Simulation summary

r2SCAN gives monoclinic libethenite (Cu2PO5H) a square root of the per-axis mean-square displacement (MSD) of Cu at 298 K of 0.103 Å, a square root of the per-axis mean-square displacement (MSD) of H at 298 K of 0.164 Å, a square root of the per-axis mean-square displacement (MSD) of P at 298 K of 0.077 Å and a square root of the per-axis mean-square displacement (MSD) of O at 298 K of 0.105 Å.
r2SCAN gives HfCuGe2 in P4/nmm (remark: without LO-TO splitting) a top zone-centre optical mode of 239 1/cm.
r²SCAN+rVV10 gives triclinic C8H20Cu3N2O14P4 in P-1 a c_v at 298 K of 0.801 kJ/(kg K).
r2SCAN predicts that Ag2MgF8 in P21/c has an average phonon frequency of the Ag atoms of 201 1/cm, an average phonon frequency of the Mg atoms of 317 1/cm and an average phonon frequency of the F atoms of 302 1/cm.
r2SCAN predicts that monoclinic MgZn2As2O8 in P2_1/c (at 300 kelvin) has a κ_lat of 2.2 W/m·K, a monoisotopic lattice thermal conductivity of 2.2 W/m·K, a phonon thermal conductivity κ_ph in grains of size 100 nm of 1.8 W/m·K, a phonon thermal diffusivity of 0.93 mm²/s, a volumetric heat capacity at constant volume of 2.31 MJ/(m³ K) and a heat-capacity-weighted anharmonic linewidth (% of frequency) of 3.3.
r2SCAN gives hexagonal Cu4Zr3Si2 in P-62m an intrinsic resistivity at 300 K of 76 uOhm cm.
HSE06 with spin–orbit coupling predicts that n-type conduction in orthorhombic PdBa2F6 in Cmce (remark: The electrons are so heavy that they may hop rather than move in bands, which the calculation assumes) has a Seebeck coefficient (1e+18 cm⁻³ doping, 900 K) of -810 uV/K, a Seebeck coefficient (1e+19 cm⁻³ doping, 900 K) of -611 uV/K, a Seebeck coefficient (1e+20 cm⁻³ doping, 900 K) of -412 uV/K and a Seebeck coefficient (1e+21 cm⁻³ doping, 900 K) of -208 uV/K.
HSE06 with spin–orbit coupling gives holes in CuZn2AlSe4 in I-42m a (PF/τ)_max (300 K, abs(S) ≥ 100 μV/K) of 8.5 ×10¹⁰ W/(m K² s).